Computed values

- Mg-Y compound Mg₁₅Y (P6̄m2, hexagonal), Zn at the Mg position (site 5 of 5), 1 in 30: r²SCAN density of states within about 0.4 eV of the Fermi level 0.443 states/eV per atom
- Y-Ag-Al compound Y₄AgAl₃, (110) thin film, about 10 Å thick: r²SCAN density of states within about 0.2 eV of the Fermi level 0.629 states/eV per atom
- Ti-Ir compound Ti₃Ir (Immm, orthorhombic), neutral Ti on the Ir site, 36-atom cell: PBEsol density of states within about 0.4 eV of the Fermi level 1.138 states/eV per atom
- Fe-Pt-Ga compound FePt₂Ga (I4/mmm, tetragonal), (100) surface plane, 3.9 Å film: HSE06 density of states within about 0.2 eV of the Fermi level 0.409 states/eV per atom
- USb₂O₆ (C2/m, monoclinic), free-standing 2D crystal, 1 layer: r2SCAN+D3(BJ) electron affinity 4.16 eV
- hafnium zirconium bismuth antimonide (HfZrBiSb) (P3̄m1, trigonal), (112̄0) surface plane, 4.1 Å film: LDA calculated band gap 0.00 eV
- CaMg₂AsBi (P3m1, trigonal): HSE06 calculated widest gap near the Fermi level 1.150 eV, calculated gap between filled and empty levels 1.150 eV
- nickel molybdenum aluminum boride (NiMo₃Al₂B₄) (Cm, monoclinic): PBEsol volume 10.7 Å³/atom
- calcium thallium bromide (CaTlBr₃), free-standing 2D crystal: r²SCAN calculated widest gap near the Fermi level 4.326 eV, calculated gap between filled and empty levels 4.326 eV
- yttrium silver selenide (Y₂AgSe) (Cmcm, orthorhombic), (001) surface plane, 6.2 Å film: PET-OMat-S (machine-learned potential) surface energy 0.91 J/m2
- ordered SrBiO₂Br₀.₅Cl₀.₅ (Pm, monoclinic): HSE06+BSE binding energy of the lowest direct exciton 0.912 eV, energy of the lowest bright exciton 4.127 eV, refractive index at 589 nm with excitons 2.172
- Sr2GeO4 (Ama2), La substituting for Sr (15-fold site), 1 in 8: B3LYP (remark: doubtful: the cell isn't fully relaxed) calculated widest gap near the Fermi level 2.695 eV, calculated gap between filled and empty levels 1.620 eV, net spin moment of the cell 1 μB, largest spin moment on one atom 0.192 μB
- yttrium silver tin telluride (YAgSnTe₃) (P2₁/m, monoclinic), neutral Ag vacancy, 24-atom cell: vdW-DF-cx calculated widest gap near the Fermi level 0.951 eV, calculated gap between filled and empty levels 0.000 eV
- sodium lithium tungsten oxide (Na₃LiWO₅) (P1̄, triclinic), (010) surface plane, 11.4 Å film: N12-SX (remark: doubtful: it includes the strain energy of another functional's geometry) surface energy 0.83 J/m2
- strontium platinum aluminum silicide (SrPtAl₂Si) (I4mm, tetragonal), (100) surface plane, 8.4 Å film: SCAN+rVV10 density of states within about 0.2 eV of the Fermi level 0.307 states/eV per atom
- Ru-Al compound Ru₂Al₃ (I4/mmm, tetragonal), Cu at the Al position (next to 6 Al and 8 Ru), 1 in 15: r²SCAN density of states within about 0.4 eV of the Fermi level 0.331 states/eV per atom